Simulation summary

transition-state theory with Eckart tunneling on PBE0-D3(BJ)//ωB97X-D3(BJ) gives the gas-phase insertion MoH2Cp2 + SiCl2 → MoH(SiHCl2)Cp2 (remark: the same calculation in ωB97M-V missed its lab check on rates; part of the path wasn't followed, so the barrier may be higher; may be far slower at low pressure) a log10 of the rate constant in cm³ molecule⁻¹ s⁻¹ (100 °C, high-pressure limit) of -14.7, a log10 of the rate constant in cm³ molecule⁻¹ s⁻¹ (200 °C, high-pressure limit) of -14.7, a log10 of the rate constant in cm³ molecule⁻¹ s⁻¹ (300 °C, high-pressure limit) of -14.7 and a log10 of the rate constant in cm³ molecule⁻¹ s⁻¹ (400 °C, high-pressure limit) of -14.7.

transition-state theory with Eckart tunneling on PW6B95-D3(BJ)//ωB97X-D3(BJ) predicts that the protonolysis reaction Al(CH3)2Cl(g) + HCl(g) → Al(CH3)Cl2(g) + CH4(g) (remark: the same calculation in ωB97M-V missed its lab check on rates) has a log10 of the rate constant in cm³ molecule⁻¹ s⁻¹ (100 °C, high-pressure limit) of -14.1, a log10 of the rate constant in cm³ molecule⁻¹ s⁻¹ (200 °C, high-pressure limit) of -13.9, a log10 of the rate constant in cm³ molecule⁻¹ s⁻¹ (300 °C, high-pressure limit) of -13.7 and a log10 of the rate constant in cm³ molecule⁻¹ s⁻¹ (400 °C, high-pressure limit) of -13.5.

transition-state theory with Eckart tunneling on PBE0-D3(BJ)//ωB97X-D3(BJ) gives the gas-phase abstraction Ru(EtCp)2 + H → Ru(cyclo[C(CH2CH2)CHCHCHCH])(EtCp) + H2 (remark: not checked against measurements) a log10 of the rate constant in cm³ molecule⁻¹ s⁻¹ (100 °C, high-pressure limit) of -14.1, a log10 of the rate constant in cm³ molecule⁻¹ s⁻¹ (200 °C, high-pressure limit) of -13.5, a log10 of the rate constant in cm³ molecule⁻¹ s⁻¹ (300 °C, high-pressure limit) of -12.9 and a log10 of the rate constant in cm³ molecule⁻¹ s⁻¹ (400 °C, high-pressure limit) of -12.6.

transition-state theory with Eckart tunneling on r2SCAN-D4//ωB97X-D3(BJ) predicts that the protonolysis reaction TaCl5(g) + HI(g) → TaCl4I(g) + HCl(g) (remark: the same calculation in ωB97M-V missed its lab check on rates) has a log10 of the rate constant in cm³ molecule⁻¹ s⁻¹ (100 °C, high-pressure limit) of -16.0, a log10 of the rate constant in cm³ molecule⁻¹ s⁻¹ (200 °C, high-pressure limit) of -15.4, a log10 of the rate constant in cm³ molecule⁻¹ s⁻¹ (300 °C, high-pressure limit) of -14.9 and a log10 of the rate constant in cm³ molecule⁻¹ s⁻¹ (400 °C, high-pressure limit) of -14.6.

transition-state theory with Eckart tunneling on CCSD(T)//ωB97X-D3(BJ) gives the protonolysis reaction SiH2I2(g) + N2H4(g) → SiHI2NHNH2(g) + H2(g) (remark: the same calculation in ωB97M-V missed its lab check on rates; its basis overbinds saddles with such heavy atoms, so the barrier is probably too low) a log10 of the rate constant in cm³ molecule⁻¹ s⁻¹ (100 °C, high-pressure limit) of -32.5, a log10 of the rate constant in cm³ molecule⁻¹ s⁻¹ (200 °C, high-pressure limit) of -28.9, a log10 of the rate constant in cm³ molecule⁻¹ s⁻¹ (300 °C, high-pressure limit) of -26.4 and a log10 of the rate constant in cm³ molecule⁻¹ s⁻¹ (400 °C, high-pressure limit) of -24.5.

transition-state theory with Eckart tunneling on CCSD(T)//ωB97X-D3(BJ) gives the vapor-phase ligand metathesis of TiF4 with BCl3 giving TiClF3 and BCl2F (remark: not checked against measurements; part of the path wasn't followed, so the barrier may be higher; its basis overbinds saddles with such heavy atoms, so the barrier is probably too low) a log10 of the rate constant in cm³ molecule⁻¹ s⁻¹ (100 °C, high-pressure limit) of -15.9, a log10 of the rate constant in cm³ molecule⁻¹ s⁻¹ (200 °C, high-pressure limit) of -15.4, a log10 of the rate constant in cm³ molecule⁻¹ s⁻¹ (300 °C, high-pressure limit) of -15.0 and a log10 of the rate constant in cm³ molecule⁻¹ s⁻¹ (400 °C, high-pressure limit) of -14.8.

transition-state theory with Eckart tunneling on r2SCAN-D4//ωB97X-D3(BJ) (ωB97X-V for some structures) gives the gas-phase reaction WCl5 + SiH3NHSiH3 → W(N(SiH3)2)Cl4 + HCl (second reactant: a molecular model of an imide bridge; surface modeled: silicon nitride) (remark: not checked against measurements; strong spin-orbit coupling is left out) a log10 of the rate constant in cm³ molecule⁻¹ s⁻¹ (100 °C, high-pressure limit) of -19.1, a log10 of the rate constant in cm³ molecule⁻¹ s⁻¹ (200 °C, high-pressure limit) of -18.4, a log10 of the rate constant in cm³ molecule⁻¹ s⁻¹ (300 °C, high-pressure limit) of -17.8 and a log10 of the rate constant in cm³ molecule⁻¹ s⁻¹ (400 °C, high-pressure limit) of -17.3.

transition-state theory with Eckart tunneling on r2SCAN-D4//ωB97X-D3(BJ) predicts that the vapor-phase ligand metathesis of NbBr5 with Al(CH3)3 giving Nb(CH3)Br4 and Al(CH3)2Br (remark: not checked against measurements; one step's saddle wasn't found in DFT; overstated, as the saddle lies below the reactants) has a log10 of the rate constant in cm³ molecule⁻¹ s⁻¹ (100 °C, high-pressure limit) of -10.4, a log10 of the rate constant in cm³ molecule⁻¹ s⁻¹ (200 °C, high-pressure limit) of -11.4, a log10 of the rate constant in cm³ molecule⁻¹ s⁻¹ (300 °C, high-pressure limit) of -12.1 and a log10 of the rate constant in cm³ molecule⁻¹ s⁻¹ (400 °C, high-pressure limit) of -12.6.